DFT results

Calculations on Mn4Sb2AsP [P-3m1] with r2SCAN yield a volume of 18 Å³ per atom.

Calculations on Ca<sub>3</sub>Al<sub>3</sub>Ge<sub>2</sub>NbO<sub>14</sub> [P321] with PBEsol (remark: doubtful) yield a mean electron effective mass of 1.87 electron masses.

Calculations on ZrRuSb [P31m] with r2SCAN yield a volume of 19 Å³ per atom.

With SCAN+rVV10, we obtain for W<sub>2</sub>Re<sub>2</sub>S<sub>5</sub>Te<sub>3</sub> [P3m1] (-2% biaxial strain in the (0001) plane) a volume of 19 Å³ per atom.

With PBEsol, we obtain for SrZnGe<sub>2</sub>O<sub>6</sub> [R-3] a shear modulus (Hill average) of 53.57 GPa, a Young's modulus (Hill average) of 138.6 GPa, an elastic constant C11 of 263.4 GPa, an elastic constant C12 of 94.07 GPa and an elastic constant C13 of 35.57 GPa.

Calculations on ZnTiGeO<sub>5</sub> [C2/c] with MACE-MPA-0 (machine-learned potential) yield a volume of 13 Å³ per atom.

Calculations on GeH<sub>3</sub>BCl<sub>5</sub>PSi [P2<sub>1</sub>/m] (at 1 GPa) with rVV10 yield a volume of 21 Å³ per atom.

Calculations on ordered ZnSe<sub>0.2</sub>Te<sub>0.8</sub> [Cm] (+2% uniaxial strain along [001]) with PBEsol yield a hole mass (harmonic mean over directions) of 0.185 m_e, an energy relative to the unstrained cell of 2.605 meV/atom and a uniaxial stress, positive in tension of 1.641 GPa.